Computed values

In2GaAlO6 (P-6m2); r²SCAN (remark: doubtful: it includes the strain energy of another functional's geometry); enthalpy of formation -2.24 eV per atom
Ru-Co-Ni-Al compound RuCoNiAl3 (P3m1, No. 156); DFT-LDA (remark: doubtful: it includes the strain energy of another functional's geometry); enthalpy of formation -0.65 eV per atom
BaSrOI2 (Ima2); MACE-MPA-0 (machine-learned potential); enthalpy of formation -2.32 eV per atom
L21 NbFe2Al; GGA-PBEsol (remark: doubtful: it includes the strain energy of another functional's geometry); enthalpy of formation -0.43 eV per atom
gold oxide (Au2O3) (Fdd2, No. 43); GGA-PBEsol (remark: doubtful); enthalpy of formation -0.16 eV per atom [lab value: formation enthalpy = -3 kcal/mol]
marcasite-type FeP2 (Pnnm); r²SCAN; enthalpy of formation -0.43 eV per atom [lab value: formation enthalpy = -46 kcal/mol (298 K)]
lutetium aluminum gallium oxide (LuAl2GaO6) (Cm, No. 8); MACE-MPA-0+D3(BJ) (machine-learned potential); enthalpy of formation -3.06 eV per atom
cadmium chloride (CdCl2) (R-3m, No. 166); r2SCAN+D3(BJ); enthalpy of formation -1.38 eV per atom [lab value: formation enthalpy = -391.5 kJ/mol, or -1.353 eV/atom (C19, 298.15 K)]
bismuth indium gallium oxide (Bi2InGaO6) (R3, No. 146); GGA-PBE; enthalpy of formation -1.34 eV per atom
scandium aluminum indium oxide (Sc2AlInO6) (R3, No. 146); r²SCAN (remark: doubtful: it includes the strain energy of another functional's geometry); enthalpy of formation -3.18 eV per atom
beta-MoGe2; r²SCAN (remark: doubtful: it includes the strain energy of another functional's geometry); enthalpy of formation -0.12 eV per atom
hexagonal Ag2O (P-3m1); MACE-MPA-0 (machine-learned potential); enthalpy of formation -0.07 eV per atom [lab value: Ag2O (Pn-3m): formation enthalpy = -30.6 kJ/mol (298 K)]